Computed values

With LDA + Kubo-Greenwood on PBEsol geometries, we obtain for randomly distributed substitutional Rh on Co sites in CoSi2 (cobalt disilicide) (Fm-3m, no. 225) (2.9 per 100 lattice sites, or 9% of the Co sites, atoms at rest, averaged over directions) (remark: the extrapolation to zero broadening is over 20% unsure) a residual (zero-temperature) resistivity of 7.9 uOhm cm and a ρ_res/c (c = defect concentration) of 2.7 μΩ cm per % of sites.

With r2SCAN + Kubo-Greenwood on PBEsol geometries, we obtain for randomly distributed substitutional In on Ru sites in RuAl (ruthenium aluminide) (Pm-3m, no. 221) (11.8 per 100 lattice sites, or 24% of the Ru sites, atoms at rest, averaged over directions) a residual (zero-temperature) resistivity of 115 uOhm cm and a ρ_res/c (c = defect concentration) of 9.8 μΩ cm per % of sites.